{"formula": "tetragonal La2Pd3CuP4", "sg": "P-4m2", "xc": "DFT-r2SCAN", "remark": "metallic, and in good metals electrons carry most of the heat", "K/μ": 2.66, "compressional wave velocity [km/s]": 5.07, "transverse sound velocity [km/s]": 2.54, "Debye sound velocity v_D [km/s]": 2.85, "θ_D [K]": 325, "κ_ph,min [W/(m K)]": 0.83}
{"formula": "rhombohedral MnIrS3", "sg": "R-3", "xc": "DFT-r2SCAN", "⟨V_Bader⟩(Mn) [Å³]": 10.8, "⟨V_Bader⟩(Ir) [Å³]": 15.5, "⟨V_Bader⟩(S) [Å³]": 20.3}
{"formula": "hexagonal Ba5Nb3O3F20", "sg": "P63/m", "xc": "DFT-r2SCAN", "electron effective mass along the c axis [m_0]": 1.2}
{"formula": "Nb2CrRh", "sg": "P4/mmm", "xc": "DFT-r2SCAN", "mean atomic volume [Å^3/atom]": 15.3}
{"formula": "PrAu3Al7", "sg": "R-3c", "xc": "DFT-r2SCAN", "elastic stiffness C11 [GPa]": 184, "elastic stiffness C12 [GPa]": 72.8, "elastic stiffness C13 [GPa]": 58.0, "elastic stiffness C33 [GPa]": 247, "elastic stiffness C44 [GPa]": 83.2, "elastic stiffness C14 [GPa]": -1.7}
{"formula": "monoclinic Y6Bi2TeSe3", "sg": "C2/m", "xc": "r2SCAN+rVV10", "mean atomic volume [Å^3/atom]": 26.9}
{"formula": "monoclinic K2AuAlCl6", "sg": "C2", "xc": "r2SCAN+rVV10 shifted to the HSE06 gap", "static refractive index n(0)": 1.63, "high-frequency dielectric constant ε_∞": 2.66, "optical constant n at 589 nm": 1.65, "long-wavelength birefringence": 0.089, "optical anisotropy Δn (589 nm)": 0.095, "Abbe number (ν_d)": 44}
{"formula": "monoclinic Sr3Ag2Si4", "sg": "C2/m", "xc": "DFT-r2SCAN", "n(Ag 4d) per atom summed over filled states": 9.8, "occupied Ag 4d band center relative to the Fermi level [eV]": -5.39, "n(Si 3p) per atom summed over filled states": 3.5, "occupied Si 3p band center relative to the Fermi level [eV]": -2.53}
{"formula": "trigonal BaCu2GeS4", "sg": "P3121", "xc": "DFT-r2SCAN", "m_e* (DOS) [m_0]": 0.29, "300 K effective density of conduction-band states N_C [per cm³]": 4e+18, "energy separation to the next conduction band [eV]": 0.51, "m_h* [m_0]": 1.2, "valence-band density-of-states effective mass [m_0]": 1.5, "N_v at 300 K [per cm³]": 4.7e+19}
{"formula": "tetragonal Hf4Rh3Cu", "sg": "I4/mmm", "xc": "DFT-r2SCAN", "density of states at the Fermi energy including spin-orbit interaction [per eV per atom]": 0.69, "cohesive energy E_c including the spin-orbit interaction [eV atom⁻¹]": 6.17}
{"formula": "CrFe14Co", "sg": "Cmmm", "xc": "DFT-r2SCAN", "⟨V_Bader⟩(Cr) [Å³]": 11.1, "⟨V_Bader⟩(Fe) [Å³]": 11.7, "⟨V_Bader⟩(Co) [Å³]": 12.1}
{"formula": "rhombohedral Au8Al3", "sg": "R-3c", "xc": "DFT-r2SCAN", "remark": "metallic, and in good metals electrons carry most of the heat", "K/μ": 3.84, "compressional wave velocity [km/s]": 3.60, "transverse sound velocity [km/s]": 1.58, "Debye sound velocity v_D [km/s]": 1.79, "θ_D [K]": 208, "κ_ph,min [W/(m K)]": 0.58}
{"formula": "Cs2LiCeAt6", "sg": "Fm-3m", "xc": "r2SCAN+rVV10", "volume magnetization μ_0M [T]": 0.025}
{"formula": "monoclinic Y2Mn3Si5", "sg": "Cm", "xc": "DFT-r2SCAN", "mean atomic volume [Å^3/atom]": 15.7}
{"formula": "RbK3(SeO3)2", "sg": "P-3", "xc": "DFT-r2SCAN", "hull distance [meV per atom]": 11, "atomisation energy per atom [eV atom⁻¹]": 3.71, "crystal density [g/cm³]": 3.17}
{"formula": "monoclinic ZrIn5", "sg": "Cm", "xc": "DFT-r2SCAN", "absorptive part of the interband relative permittivity at 0.5 eV": 99, "absorptive part of the interband relative permittivity at 0.75 eV": 66, "absorptive part of the interband relative permittivity at 1 eV": 59, "absorptive part of the interband relative permittivity at 1.25 eV": 52, "absorptive part of the interband relative permittivity at 1.5 eV": 49, "absorptive part of the interband relative permittivity at 2 eV": 37}